{"formula": "niobium boride (Nb3B2)", "sg": "P4/mbm, No. 127", "case": "Lu incorporated on the Nb sublattice (Lu_Nb) (6-fold site), x_Lu = 8.33%", "xc": "DFT-HSE06", "density of states within about 0.4 eV of the Fermi level [states/eV per atom]": 0.298}
{"formula": "scandium cobalt silicide (Sc2CoSi2)", "sg": "C2/m, No. 12", "case": "Bi incorporated on the Si sublattice (Bi_Si) (next to 1 Co, 7 Sc and 1 Si), x_Bi = 25%", "xc": "DFT-r2SCAN", "density of states within about 0.4 eV of the Fermi level [states/eV per atom]": 0.597}
{"formula": "TlSe-type InGaSe2", "sg": "I4/mcm", "case": "neutral Ga-on-Se antisite, 32-atom cell", "xc": "DFT-PBEsol", "density of states within about 0.4 eV of the Fermi level [states/eV per atom]": 0.131}
{"formula": "tantalum niobium molybdenum sulfide (TaNb2MoS8)", "sg": "Pmm2, No. 25", "case": "neutral S vacancy defect (v_S) (site 3 of 4), calculated in a cell of 24 atoms", "xc": "HISS+SOC", "remark": "doubtful: the average over energy may be far from the value at the Fermi level itself, and can even change the other way", "density of states within about 0.4 eV of the Fermi level [states/eV per atom]": 0.302}
{"formula": "Sc-Zn-In compound Sc2Zn3In3", "sg": "Pmmm, No. 47", "case": "Nb incorporated on the Sc sublattice (Nb_Sc), x_Nb = 12.5%", "xc": "optB88-vdW", "density of states within about 0.4 eV of the Fermi level [states/eV per atom]": 0.434}
{"formula": "CoAl2", "sg": "P4/mmm", "case": "Ge substituting for Al, 1 in 16", "xc": "DFT-HSE06", "density of states within about 0.4 eV of the Fermi level [states/eV per atom]": 0.324}
{"formula": "Pt-Sn compound Pt3Sn2", "sg": "Cmcm, No. 63", "xc": "rMS-RPBEl", "density of states within about 0.4 eV of the Fermi level [states/eV per atom]": 0.390}
{"formula": "WMo6", "sg": "I4/mmm", "xc": "r²SCAN-L", "density of states within about 0.4 eV of the Fermi level [states/eV per atom]": 0.630}
{"formula": "Zr-Co-Ni compound Zr4CoNi", "sg": "I422, No. 97", "case": "neutral Ni vacancy defect (v_Ni), calculated in a cell of 24 atoms", "xc": "DFT-HSE06", "density of states within about 0.4 eV of the Fermi level [states/eV per atom]": 0.903}
{"formula": "Mg-Pd-Zn-Ga compound MgPd4Zn2Ga", "sg": "P4/mmm, No. 123", "case": "neutral Ga vacancy defect (v_Ga), calculated in a cell of 32 atoms", "xc": "AM05", "density of states within about 0.4 eV of the Fermi level [states/eV per atom]": 0.262}
{"formula": "Sr2MgIr4Ge3", "sg": "P-4m2", "xc": "HSE12s", "density of states within about 0.4 eV of the Fermi level [states/eV per atom]": 0.304}
{"formula": "Ca-Cu-In compound Ca5Cu2In", "sg": "Fmmm, No. 69", "case": "neutral antisite In on the Ca sublattice (In_Ca) (14-fold site), calculated in a cell of 32 atoms", "xc": "DFT-PBEsol", "density of states within about 0.4 eV of the Fermi level [states/eV per atom]": 0.702}
{"formula": "Ag5SnSe6", "sg": "C2/m", "xc": "DFT-PBEsol", "density of states within about 0.4 eV of the Fermi level [states/eV per atom]": 0.422, "shear modulus (Hill average) [GPa]": 20.42, "Young's modulus (Hill average) [GPa]": 55.39, "Poisson's ratio (Hill average)": 0.356, "longitudinal speed of sound in a polycrystal [km/s]": 3.472, "transverse speed of sound in a polycrystal [km/s]": 1.642}
{"formula": "D019 Fe3Ge", "sg": "P63/mmc, No. 194", "case": "Ni incorporated on the Ge sublattice (Ni_Ge), 1 out of 6", "xc": "DFT-PBEsol", "density of states within about 0.4 eV of the Fermi level [states/eV per atom]": 0.954, "spin polarisation near the Fermi level [%]": -2.36, "net spin moment of the cell [μB]": 37.05, "largest spin moment on one atom [μB]": 2.096}
{"formula": "Cu-Al compound Cu2Al3", "sg": "P-3m1, No. 164", "case": "Hf incorporated on the Al sublattice (Hf_Al) (11-fold site), 1 out of 27", "xc": "DFT-r2SCAN", "density of states within about 0.4 eV of the Fermi level [states/eV per atom]": 0.267}
{"formula": "Si5C", "sg": "P2/m, No. 10", "xc": "DFT-HSE06", "density of states within about 0.4 eV of the Fermi level [states/eV per atom]": 0.052}
{"formula": "YZrPSe", "sg": "R3m, No. 160", "xc": "DFT-PBEsol", "density of states within about 0.4 eV of the Fermi level [states/eV per atom]": 0.339}
{"formula": "La2SbTe3", "sg": "P4/nmm, No. 129", "case": "P incorporated on the Te sublattice (P_Te) (site 1 of 3), x_P = 16.7%", "xc": "DFT (LDA)", "density of states within about 0.4 eV of the Fermi level [states/eV per atom]": 0.238}
{"formula": "Ni-Au-Ag-Sn compound Ni2AuAgSn4", "sg": "C2/m, No. 12", "xc": "r²SCAN+rVV10", "density of states within about 0.4 eV of the Fermi level [states/eV per atom]": 0.422}
{"formula": "titanium gallium silicide (Ti6GaSi)", "sg": "P-6m2, No. 187", "xc": "GAM", "density of states within about 0.4 eV of the Fermi level [states/eV per atom]": 0.980}
{"formula": "iridium boride (IrB)", "sg": "Cmcm, No. 63", "case": "Cu incorporated on the Ir sublattice (Cu_Ir), 1 out of 16", "xc": "DFT-HSE06", "density of states within about 0.4 eV of the Fermi level [states/eV per atom]": 0.128}
{"formula": "GeSiC", "sg": "I41md", "case": "(110) surface, 5.9 Å film", "xc": "DFT-PBEsol", "density of states within about 0.4 eV of the Fermi level [states/eV per atom]": 0.344}
{"formula": "Nb6CuAsP", "sg": "P-6, No. 174", "xc": "AM05", "density of states within about 0.4 eV of the Fermi level [states/eV per atom]": 0.768}
{"formula": "Zr-Rh-Al compound ZrRhAl5", "sg": "P4/mmm, No. 123", "case": "Zn incorporated on the Al sublattice (Zn_Al) (12-fold site), x_Zn = 5%", "xc": "DFT-HSE06", "density of states within about 0.4 eV of the Fermi level [states/eV per atom]": 0.217}